{"compound": "AlYMg₂", "space_group": "Fm3̄m, No. 225", "method": "WC", "density of states within about 0.2 eV of the Fermi energy [states/eV per atom]": 0.438, "avg. Fermi velocity vF [10⁵ m/s]": 5.715}
{"compound": "K₂ScRuO₆", "space_group": "Fm3̄m, No. 225", "method": "MS0", "volume per atom [A^3/atom]": 13}
{"compound": "Co4P4Se3S", "space_group": "R3", "system": "+2% biaxial strain in the (11-20) plane", "method": "PBEsol", "volume per atom [A^3/atom]": 14}
{"compound": "MnAlSn", "space_group": "P4/nmm, No. 129", "system": "AFM ↑↑↓↓", "method": "r2SCAN", "calculated electronic band gap [eV]": 0.0}
{"compound": "B3Al5As3Sb5", "space_group": "R3m", "method": "HISS", "calculated electronic band gap [eV]": 0.0}
{"compound": "C₁₄H₁₈Br₂At₂N₂", "space_group": "P1̄, No. 2", "system": "under uniaxial strain of -1.5% in the [100] direction", "method": "PBEsol", "remark": "doubtful: the cell isn't fully relaxed", "calculated minimum direct band gap [eV]": 2.436}
{"compound": "HfTa2S2Se4", "space_group": "P3m1", "method": "r2SCAN+D3(BJ)", "density of states within about 0.2 eV of the Fermi energy [states/eV per atom]": 0.576}
{"compound": "Zr₅SnN₈", "space_group": "F4̄3m, No. 216", "method": "HSE06", "compression modulus [GPa]": 216}
{"compound": "WAs", "space_group": "Cmcm, No. 63", "method": "r2SCAN", "density of states within about 0.4 eV of the Fermi energy [states/eV per atom]": 0.512}
{"compound": "AcCd₂BiO₆", "space_group": "R3, No. 146", "method": "MGGAC", "calculated electronic band gap [eV]": 1.7}
{"compound": "BaCuSO", "space_group": "Pmmm", "system": "+1.5% uniaxial strain along [001]", "method": "HSE06", "density of states within about 0.2 eV of the Fermi energy [states/eV per atom]": 0.220, "avg. Fermi velocity vF [10⁵ m/s]": 6.784, "elastic strain energy [meV/atom]": 0.658, "uniaxial stress (tension positive) [GPa]": 0.715}
{"compound": "Zr₂WGe₆", "space_group": "C222, No. 21", "method": "TM", "remark": "doubtful: the cell isn't fully relaxed", "calculated electronic band gap [eV]": 0.0}